Calculations on an aluminum-for-carbon substitution (AlC) in 4H-silicon carbide (#186) (hexagonal C position in the 4H lattice, charge q = +1, 2 unpaired e⁻, free-carrier scattering omitted, defects at 1E20/cm3) with PBEsol (partly with r2SCAN force constants) + T-matrix and Boltzmann transport (remark: the same calculation in r2SCAN missed its lab check on dopants that give free carriers; the defect's scattering is probably a little low; leaves out scattering by the defect's spin or reorientation; from a small supercell, whose images affect the defect strongly; sensitive to a small gap between the defect's levels) yield a lattice thermal conductivity perpendicular to the c axis at 300 K of 143 W/m·K and a lattice thermal conductivity along the c axis at 300 K of 132 W/m·K.